| Formula | Symmetry | System | Method | Remark | Result |
|---|---|---|---|---|---|
| MgCdPbHgSe4 | I-4 | - | LDA | - | electron effective mass m* 0.60 m_0 |
| orthorhombic ordered InP$_{0.5}$As$_{0.5}$(100) slab | Pca2$_1$ | d$_{slab}$ = 10.9 Å | HSEsol | - | ionization potential (IP) 5.34 eV |
| TiWN2 | P3m1 | neutral W vacancy (site 1 of 2), 32-atom cell | r²SCAN | - | avg. 1NN radial relaxation around the defect (+ outward, − inward) -0.087 Å; largest displacement magnitude among host-lattice atoms 0.363 Å |
| Mo2SSeTe2 | - | neutral Se vacancy in a sheet, 36-atom cell, from the pure elements | r²SCAN | - | defect formation energy 3.00 eV |
| monoclinic IrPt$_2$Al$_4$ | C2/m | - | r²SCAN | - | length of lattice vector a 7.310 Å; unit cell dimension b 4.225 Å; unit-cell parameter c 7.290 Å; density 10.81 g/cm³; nearest-neighbor distance averaged over all atoms 2.534 Å; average bond length from Ir to its 14 closest atoms 2.774 Å |
| Ba3Ca | P4/mmm | (110) surface, 16.9 Å film | optB88-vdW | - | electronic DOS in a window of about ±0.2 eV centered on the Fermi energy 1.574 states/eV per atom |
| tetragonal CdSn$_2$Se$_3$ | I4/mmm | - | r2SCAN+rVV10 | - | volume 25.7 A^3/atom |
| monoclinic Cs$_2$PdSb$_2$ | C2/c | palladium-site silver, 1 out of 6 | r2SCAN+D3(BJ)-ATM | - | substitution energy 1.02 eV |
| monoclinic Sn$_3$AsTe$_2$(001) slab | C2/m | d$_{slab}$ = 13.1 Å | GGA-PBEsol | - | surface energy 0.27 J/m2 |
| tetragonal Cu$_8$Se(100) slab | I4/mmm | d$_{slab}$ = 7.8 Å | GGA-PBEsol | doubtful: the cells may differ in a second way, such as a distortion that only some of them made, so their differences needn't come from the stated change | E$_{vac}$ − E$_F$ 4.88 eV |
| orthorhombic NiPS | Pca2$_1$ | neutral nickel-site vacancy, 24-site supercell, all Δμ = 0 relative to the elemental phases | PET-OMat-S (machine-learned potential) | - | defect formation energy 2.18 eV |
| monoclinic PbZrO$_3$(001) slab | P2$_1$/c | d$_{slab}$ = 11.3 Å | GGA-PBEsol | - | theoretical E$_{gap}$ 3.04 eV |